Computed values

Mo2S3Se in P3m1, Bi-on-Se substitution, 1 of 4 replaced | DFT (LDA) (remark: doubtful) | total spin magnetic moment of the cell: 0.000 μB | maximum atom-resolved spin moment: 0.000 μB
HZO (HfZrO4) in P21/m, N-on-O substitution (site 4 of 4), doped with 6.25% nitrogen | DFT-PBEsol | total spin magnetic moment of the cell: 0.999 μB | maximum atom-resolved spin moment: 0.421 μB
CsMnI3 in P63/mmc, neutral I vacancy, 30-atom cell | DFT-PBE (remark: doubtful) | total spin magnetic moment of the cell: 0.001 μB | maximum atom-resolved spin moment: 4.273 μB
MgZnO2 in R-3m, neutral Zn vacancy, biaxially strained by -3% in the (0001) plane ({111} in cubic notation), cell of 28 atoms | LDA (VWN) (remark: doubtful: the moment doesn't fit the electron count, so bands are partly filled on this k-mesh) | total spin magnetic moment of the cell: 0.722 μB | maximum atom-resolved spin moment: 0.048 μB
Ti3VO8 in C2/m, neutral O vacancy (site 1 of 3), supercell of 36 atoms | DFT-PBEsol | total spin magnetic moment of the cell: 5 μB | maximum atom-resolved spin moment: 1.034 μB
HfSnS2Se2 in P3m1, Fe-on-Sn substitution, 1 of 4 replaced | DFT (LDA) (remark: doubtful) | total spin magnetic moment of the cell: 2 μB
Sn3Ge3N8 in R-3m, neutral native N interstitial, supercell of 28 atoms | rSCAN (remark: doubtful) | total spin magnetic moment of the cell: 0.361 μB | maximum atom-resolved spin moment: 0.129 μB
ZrSn2S6, P-on-S substitution (next to 1 Sn and 2 Zr) in a sheet, doped with 8.33% phosphorus | DFT-PBEsol (remark: doubtful) | total spin magnetic moment of the cell: 0.333 μB | maximum atom-resolved spin moment: 0.055 μB
SnSi5N8 in Pm, Se-on-N substitution (site 6 of 8), 1 of 16 replaced | DFT (r2SCAN) | total spin magnetic moment of the cell: 0.999 μB | maximum atom-resolved spin moment: 0.289 μB
AlN, neutral N-on-Al antisite in a sheet, 32-atom cell | DFT (r2SCAN) (remark: doubtful) | total spin magnetic moment of the cell: 0.123 μB | maximum atom-resolved spin moment: 0.024 μB
cobalt blue (CoAl2O4), neutral Al on the Co site, supercell of 56 atoms | DFT-PBE (remark: doubtful: the moment doesn't fit the electron count, so bands are partly filled on this k-mesh) | total spin magnetic moment of the cell: 2.964 μB | maximum atom-resolved spin moment: 2.441 μB
cesium hexafluorohafnate (Cs2HfF6) in P-3, neutral F vacancy, supercell of 27 atoms | revPBE | total spin magnetic moment of the cell: 1 μB | maximum atom-resolved spin moment: 0.213 μB
magnesium metavanadate (MgV2O6) in Amm2, P-on-O substitution (1-fold site), 1 of 24 replaced | r²SCAN+rVV10 | total spin magnetic moment of the cell: 1 μB | maximum atom-resolved spin moment: 0.339 μB
WMo3Se4Te4 in Imm2, neutral F interstitial, 24-atom cell | r²SCAN+rVV10 (remark: doubtful: the moment doesn't fit the electron count, so bands are partly filled on this k-mesh) | total spin magnetic moment of the cell: 0.556 μB | maximum atom-resolved spin moment: 0.352 μB
beta-Ge3N4 in P63/m, In substituting for Ge, 1 in 12 | rSCAN | total spin magnetic moment of the cell: 1 μB | maximum atom-resolved spin moment: 0.193 μB
GeSi11 in Pmm2, neutral Si vacancy (site 6 of 7), supercell of 24 atoms | DFT (r2SCAN) (remark: doubtful: the moment doesn't fit the electron count, so bands are partly filled on this k-mesh) | total spin magnetic moment of the cell: 0.508 μB | maximum atom-resolved spin moment: 0.055 μB
AlBNP in P3m1, neutral B vacancy, supercell of 36 atoms | PBE+D3 (remark: doubtful) | total spin magnetic moment of the cell: 0.000 μB | maximum atom-resolved spin moment: 0.000 μB
boron nitride (BN), Si-on-B substitution in a sheet, doped with 6.25% silicon | DFT (r2SCAN) | total spin magnetic moment of the cell: 1 μB | maximum atom-resolved spin moment: 0.099 μB
SnGe2Si3N8 in C2, neutral Ge vacancy, supercell of 28 atoms | PW91 | total spin magnetic moment of the cell: 4 μB | maximum atom-resolved spin moment: 0.275 μB
NaLiAsPN4 in I-4, neutral Li vacancy, 32-atom cell | r²SCAN+D4 | total spin magnetic moment of the cell: 1 μB | maximum atom-resolved spin moment: 0.100 μB
Li2PNO2 in Cmc21, Sn substituting for P, 1 in 6 | DFT (r2SCAN) | total spin magnetic moment of the cell: 1 μB | maximum atom-resolved spin moment: 0.468 μB
zirconium titanate (ZrTiO4) in P2/c, vanadium-on-Zr substitution, 1 of 6 replaced | r²SCAN+rVV10 | total spin magnetic moment of the cell: 1 μB | maximum atom-resolved spin moment: 0.717 μB
ZrVF6 in I4/mmm, La substituting for Zr, 1 in 4 | DFT-PBEsol (remark: doubtful) | total spin magnetic moment of the cell: 0.430 μB | maximum atom-resolved spin moment: 1.922 μB
beta-zirconium nitride chloride, O-on-Cl substitution, 1 of 8 replaced | DFT (LDA) (remark: doubtful) | total spin magnetic moment of the cell: 0.157 μB | maximum atom-resolved spin moment: 0.039 μB